DFT results

amorphous-phase InGaZnO4, In atom (with a share of the trapped electrons; neighbours O at 2.17, 2.28 and 2.34 Å; nearest metal In at 2.97 Å; 3.02 Å from the defect) at interstitial H (charge -1; as a hydroxyl; nearest metals Ga at 2.5 Å, Ga at 2.5 Å, Ga at 2.8 Å, Ga at 2.9 Å and In at 3.0 Å)
functional: r2SCAN
remark: such values missed their lab check, which had only other elements; a learned potential made the glass; metals trap two of the electrons, and in HSE06 such forms are almost never as stable as charge +1; includes a lasting rearrangement of the glass
¹¹⁵In NQCC (C_Q): -340 MHz
EFG asymmetry parameter η: 0.62

amorphous 2:1:1 indium-gallium-zinc oxide, In atom (bonded to 5 O; to 6 O without the defect; 2.45 Å from the defect) at an O vacancy (charge +2; the missing O was bonded to 2 In and 1 Ga; nearest metals In at 2.3 Å, Ga at 2.4 Å, In at 2.4 Å, In at 2.7 Å and Ga at 3.5 Å)
functional: LAK on r2SCAN geometries
remark: such values missed their lab check, which had only other elements; a learned potential made the glass; includes a lasting rearrangement of the glass
¹¹⁵In NQCC (C_Q): 123 MHz

amorphous In-Zn oxide (In:Zn = 1:3), In atom (bonded to 5 O at 2.09 to 2.16 Å), defect-free, quenched sample 2
functional: LAK on r2SCAN geometries
remark: such values missed their lab check, which had only other elements; a learned potential made the glass
¹¹⁵In NQCC (C_Q): 137 MHz

non-crystalline In-Ga oxide of metal composition In:Ga = 1:1, In atom (bonded to 5 O; 3.72 Å from the defect) at interstitial H (charge -1; as H on metal; nearest metals Ga at 1.7 Å, In at 2.0 Å, Ga at 2.7 Å, In at 3.3 Å and In at 3.3 Å)
functional: HSE06 on r2SCAN geometries
remark: such values missed their lab check, which had only other elements; a learned potential made the glass; usually not the lowest form at this charge
¹¹⁵In NQCC (C_Q): 257 MHz

amorphous 5:1:3 indium-gallium-zinc oxide, In atom (bonded to 6 O at 2.13 to 2.34 Å) (the higher in coupling of 2 such), sample 2, generated by quenching, no defect introduced
functional: r2SCAN
remark: such values missed their lab check, which had only other elements; a learned potential made the glass
¹¹⁵In NQCC (C_Q): 146 MHz
EFG asymmetry parameter η: 0.73

amorphous In2O3, In atom (bonded to 5 O at 2.09 to 2.16 Å), defect-free, quenched sample 3
functional: r2SCAN with semicore states
remark: such values missed their lab check, which had only other elements; a learned potential made the glass; the sign means little, as η is near 1
¹¹⁵In NQCC (C_Q): 214 MHz

amorphous 3:1:2 indium-gallium-zinc oxide, In atom (with a share of the trapped electrons; neighbours O at 2.08, 2.16, 2.17 and 2.57 Å; nearest metal Zn at 3.14 Å; 3.02 Å from the defect) at interstitial H (charge -1; as a hydroxyl; nearest metals Zn at 2.5 Å, Ga at 2.9 Å, In at 2.9 Å, Ga at 2.9 Å and In at 3.0 Å)
functional: LAK on r2SCAN geometries
remark: such values missed their lab check, which had only other elements; a learned potential made the glass; it may ionize in a larger cell; metals trap two of the electrons, and in HSE06 such forms are almost never as stable as charge +1
¹¹⁵In NQCC (C_Q): -211 MHz
EFG asymmetry parameter η: 0.39

amorphous In-Ga-Zn oxide (In:Ga:Zn = 3:1:1), In atom (bonded to 6 O at 2.14 to 2.37 Å), defect-free, quenched sample 3
functional: HSE06 on r2SCAN geometries
remark: such values missed their lab check, which had only other elements; a learned potential made the glass
¹¹⁵In NQCC (C_Q): -106 MHz

amorphous 2:2:1 indium-gallium-zinc oxide, In atom (bonded to 6 O at 2.11 to 2.49 Å), sample 2, generated by quenching, no defect introduced
functional: r2SCAN with semicore states
remark: such values missed their lab check, which had only other elements; a learned potential made the glass
¹¹⁵In NQCC (C_Q): -106 MHz